{"formula": "ordered In0.6Ga0.2Al0.2N", "sg": "R3m", "xc": "GFN1-xTB (tight binding)", "c44 [GPa]": 32.85, "Hill-averaged Poisson ratio": 0.316, "Vickers hardness predicted by an empirical model [GPa]": 5.295, "vL (polycrystal) [km s⁻¹]": 4.872, "polycrystalline transverse sound velocity [km s⁻¹]": 2.526, "Debye temperature (elastic) [K]": 338.0}
{"formula": "L12 YAl3", "sg": "Pm-3m", "xc": "DFT (LDA)", "c44 [GPa]": 69.98, "Hill-averaged Poisson ratio": 0.176, "vL (polycrystal) [km s⁻¹]": 6.750, "polycrystalline transverse sound velocity [km s⁻¹]": 4.231, "Debye temperature (elastic) [K]": 527.3}
{"formula": "CuGaAl", "sg": "F-43m", "xc": "DFT (r2SCAN)", "c44 [GPa]": 62.88, "Hill-averaged Poisson ratio": 0.288, "vL (polycrystal) [km s⁻¹]": 5.534, "polycrystalline transverse sound velocity [km s⁻¹]": 3.022, "Debye temperature (elastic) [K]": 400.8}
{"formula": "L10 FePt", "sg": "P4/mmm", "xc": "SevenNet-0 (machine-learned potential)", "c44 [GPa]": 81.72, "Hill-averaged Poisson ratio": 0.356, "vL (polycrystal) [km s⁻¹]": 4.184, "polycrystalline transverse sound velocity [km s⁻¹]": 1.976, "Debye temperature (elastic) [K]": 274.4, "observed": "FePt (L1_0, P4/mmm): Debye temperature 340 K (correlated Debye model)"}
{"formula": "CuAu-ordered GaP0.5As0.5", "xc": "PET-OMAD-S+D3(BJ) (machine-learned potential)", "c44 [GPa]": 52.84, "Hill-averaged Poisson ratio": 0.276, "Vickers hardness predicted by an empirical model [GPa]": 6.004, "vL (polycrystal) [km s⁻¹]": 5.112, "polycrystalline transverse sound velocity [km s⁻¹]": 2.845, "Debye temperature (elastic) [K]": 343.3}
{"formula": "PtPb", "sg": "P63/mmc", "xc": "MACE-MPA-0 (machine-learned potential)", "c44 [GPa]": 28.66, "Hill-averaged Poisson ratio": 0.352, "vL (polycrystal) [km s⁻¹]": 2.833, "polycrystalline transverse sound velocity [km s⁻¹]": 1.354, "Debye temperature (elastic) [K]": 159.3}
{"formula": "Hf3ZrCN3", "sg": "R3m", "xc": "PET-OMat-S (machine-learned potential)", "c44 [GPa]": 163.3, "Hill-averaged Poisson ratio": 0.244, "vL (polycrystal) [km s⁻¹]": 6.072, "polycrystalline transverse sound velocity [km s⁻¹]": 3.533, "Debye temperature (elastic) [K]": 509.5}
{"formula": "LaMnPb2", "sg": "I4/mmm", "xc": "PET-OMat-S (machine-learned potential)", "remark": "not the ground state", "c44 [GPa]": 24.54, "Hill-averaged Poisson ratio": 0.280, "vL (polycrystal) [km s⁻¹]": 2.949, "polycrystalline transverse sound velocity [km s⁻¹]": 1.630, "Debye temperature (elastic) [K]": 178.6}